Computed values

When MgPb3S2Se2 (space group R-3m, rhombohedral) is calculated with GGA-PBEsol, the second-order elastic constant C44 is 44.48 GPa, the isotropic Poisson ratio (VRH) is 0.290, the isotropic aggregate VP is 3.700 km s⁻¹, the speed of sound (shear waves, polycrystal) is 2.013 km s⁻¹ and the ΘD (elastic) is 228.9 K.

We ran MACE-MPA-0 (machine-learned potential) on Na2AgAuTe2 (space group P-6m2, hexagonal) and found that its second-order elastic constant C44 is 4.27 GPa, its isotropic Poisson ratio (VRH) is 0.361, its isotropic aggregate VP is 2.627 km s⁻¹, its speed of sound (shear waves, polycrystal) is 1.225 km s⁻¹ and its ΘD (elastic) is 135.9 K.